rev-vdW-DF2 predicts that an Ag2Ca3Ba2(110) slab [No. 12] (film 8.4 angstroms in thickness) (remark: doubtful: it includes the strain energy of another functional's geometry) has a specific surface energy of 0.55 J/m2.
r2SCAN gives a Zn2AuTi(110) slab [No. 216] (film 8.8 angstroms in thickness) a specific surface energy of 1.32 J/m2.
PET-OMat-S (machine-learned potential) gives a CuNi2Co(11-20) slab [No. 166] (film 4.9 angstroms in thickness) a specific surface energy of 2.27 J/m2.
PBEsol gives the (001) surface of Ra2GeO4 [I4/mmm] (20.0 Å film) a specific surface energy of 0.25 J/m2.